Computed values

## La2YLuO6 [P21/c], Eu substituting for La, 1 in 8
hybrid DFT (HSE06) results
energy of substitution: 1.76 eV

## ReMoS3Se [Cm, monoclinic], 2D slab, 1-layer
r²SCAN+D3(BJ) results
ΔHf: -0.58 eV per atom

## TaLaN2O (010) [Pbcm, orthorhombic], 5.6 Å thin film
DFT-PBEsol results
electron affinity (EA): 2.28 eV

## Ir3Ba2O9 [I23, cubic], Co substitutional on Ir (Co_Ir), site fraction 1/6
DFT (r2SCAN) results
energy of substitution: -0.45 eV

## SrSeO3 [P21/m], (100) surface, 4.2 Å film
DFT (LDA) results
ionisation energy: 5.81 eV

## Ni12AlAgCu2 [P-1]
r²SCAN+rVV10 results
electronic DOS in a window of about ±0.4 eV centered on the Fermi energy: 0.944 states/eV per atom
spin polarisation near the Fermi level: -62.47 %
largest atomic spin magnetic moment: 0.698 Bohr magnetons

## CoRh4 [R-3m, rhombohedral]
DFT (LDA) results
electronic DOS in a window of about ±0.2 eV centered on the Fermi energy: 1.355 states/eV per atom
spin polarisation near the Fermi level: -7.78 %
largest atomic spin magnetic moment: 1.591 Bohr magnetons

## Sn3NiPd2La3 [P-62m, hexagonal]
r²SCAN+rVV10 results
ΔHf: -0.91 eV per atom

## AlAg2BO4 (100) [I-4, tetragonal], 7.2 Å thin film
DFT (r2SCAN) results
mean nearest-neighbour distance: 1.691 angstrom
separation of the film's two opposite outermost atomic planes: 7.110 angstrom
smallest interatomic separation: 1.431 angstrom

## CoFe3Mn [Cm, monoclinic]
DFT-PBEsol results
smallest interatomic separation: 2.406 angstrom

## triclinic CuWO4 [P-1], In substituting for W, 1 in 4
N12 results
remark: not the ground state
total spin moment ms of the cell: 2.992 Bohr magnetons
largest atomic spin magnetic moment: 0.772 Bohr magnetons

## In2F3 [C2/m], (010) surface, 8.6 Å film
hybrid DFT (HSE06) results
electron affinity (EA): 3.11 eV